At the ωB97X-D3(BJ) level, an intermediate formed when RhCl3 undergoes gas-phase ligand exchange with Ga(CH3)3 to yield Rh(CH3)Cl2 and Ga(CH3)2Cl (singlet, with both the old and the new bonds) shows a distance between the Rh and Cl atoms whose bond is broken in the reaction of 2.26 angstrom, a Mayer bond order of the Rh–Cl bond broken in the reaction of 0.87, a distance between the Ga and C atoms whose bond is broken in the reaction of 2.17 angstrom, a Mayer bond order of the Ga–C bond broken in the reaction of 0.48, a Rh-C internuclear distance for the bond formed in going from reactants to products of 2.22 angstrom and a Rh-C Mayer bond order (bond formed by the reaction) of 0.63.